Simulation summary

| crystal | symmetry | method | result |
|---|---|---|---|
| Ti$_{2}$ZrMoTe$_{8}$ | No. 10 | HSE06 | density of states within about 0.4 eV of the Fermi level 0.254 states/eV per atom; spin polarisation near the Fermi level 28.10 %; largest spin moment on one atom 2.236 μB |
| CoFeBi$_{2}$O$_{8}$ | No. 65 | WC | density of states within about 0.4 eV of the Fermi level 0.449 states/eV per atom; spin polarisation near the Fermi level -51.60 % |